DFT results

According to r2SCAN meta-GGA, Ga2Al3Sb2P3 [Cm] has a hole mass (harmonic mean over directions) of 0.309 m_e and an energy of mixing from Ga2Al3Sb5 and Ga2Al3P5 in the Cm structure of 33.98 meV/atom. At the SG4 level, the (010) surface of BaSr5O6 [C2/m] (11.0 Å film) shows a calculated band gap of 1.8 eV. According to vdW-DF2, the (100) surface of HfNi2Si2 [P4/nmm] (7.4 Å film) has a density of states within about 0.2 eV of the Fermi level of 0.618 states/eV per atom. According to SevenNet-0 (machine-learned potential), neutral carbon in an interstitial position in Ca₆NbO₈ (calcium niobium oxide) [I4/mmm] (30-site supercell, all Δμ = 0 relative to the elemental phases) has a formation energy of 1.5 eV. According to r2SCAN meta-GGA, magnesium-site nickel in α-C₃Mg₂ (dopant: Ni, 12.5%) has a net spin moment of the cell of 2 μB and a largest spin moment on one atom of 1.345 μB. According to SevenNet-l3i5 (machine-learned potential), a neutral Ge vacancy (site 4 of 6) in Ge11Si [C2] (48-atom cell, Si-rich) has a formation energy of 1.6 eV. According to LDA+U, tetragonal BaO₄W has a calculated widest gap near the Fermi level of 4.637 eV and a calculated gap between filled and empty levels of 4.637 eV. According to GGA-PBEsol, neutral antisite titanium on the tellurium sublattice in a sheet of Se₂Te₂TiZr (36-atom simulation cell) (remark: doubtful) has a work function of 4.7 eV. At the GGA-PBEsol level, a (101̄0) surface slab of Ca₆AuSb₂ (calcium gold antimonide) (with a thickness of about 14 Å, orientation given in the ordered crystal's own axes) shows a density of states within about 0.2 eV of the Fermi level of 0.364 states/eV per atom. At the DFT-LDA level, intermetallic PdAuIn₄ [P4/mmm] shows a density of states within about 0.4 eV of the Fermi level of 0.376 states/eV per atom. According to optB88-vdW, tantalum-site calcium in trirutile O₆Ta₂Zn (substitution level 1/8) (remark: doubtful: the moment doesn't fit the electron count, so bands are partly filled on this k-mesh) has a net spin moment of the cell of 2.288 μB and a largest spin moment on one atom of 0.434 μB. According to r2SCAN meta-GGA, arsenic-site carbon in AsCaNSr₂ [Imma] (substitution level 1/6) has a lattice constant a of 7.206 Å, a lattice constant b of 9.400 Å, a lattice constant c of 7.148 Å, a mean distance from the doped site to its 11 nearest neighbours of 3.408 Å and a change in volume per atom of -1.548 %. At the r2SCAN meta-GGA level, a neutral Hf-on-Zn antisite (site 2 of 2) in Hf4CuZn3 [P4/mmm] (32-atom cell) shows a density of states within about 0.4 eV of the Fermi level of 0.791 states/eV per atom. According to RS-DDH, SrCa4MgO6 [C2/m] has a calculated band gap of 6.3 eV. According to r2SCAN meta-GGA, intermetallic Nb₄Co₃IrPb₄ [P4̄3m] has a mean electron effective mass of 1.10 electron masses. At the r2SCAN meta-GGA level, Y₆ZnSe₅ (yttrium zinc selenide) [C2/m] shows a formation energy of -1.8 eV per atom. According to PET-OMat-S (machine-learned potential), intermetallic Y₆CoBi₂ [P6̄2m] has a formation energy of -0.5 eV per atom. According to HISS, Mg3LuSc2N3O3 [C2/m] has a bulk modulus of 191 GPa. According to vdW-DF3-opt2, a (110) surface slab of CdSnSb₂ (cadmium tin antimonide) (≈14-Å-thick layer) has an electron affinity of 4.6 eV. At the r2SCAN+D3(BJ) level, Bi₅S₂SbTe₇ [Cm] shows a formation energy of -0.3 eV per atom. According to r2SCAN meta-GGA, the intermetallic VPd₂Cu (110) surface [P4/mmm] (5.8 Å thick layer) has a mean distance to the nearest neighbour of 2.576 Å, a distance between the film's outermost nuclei of 3.939 Å and a shortest distance between two atoms of 2.529 Å. According to GGA-PBEsol, a neutral Pt vacancy (next to 2 Ge and 10 Pt) in Pt7Ge [Fm-3m] (32-atom cell, Ge-rich) has a formation energy of 0.5 eV. At the BEEF-vdW level, the Al₅As₂P₂Sb (010) surface [Cm] (4.0 Å thick layer) shows an electron affinity of 3.8 eV. According to PBEsol+SOC, the (110) surface of RhCo [P4/mmm] (9.2 Å film) has a work function of 4.9 eV.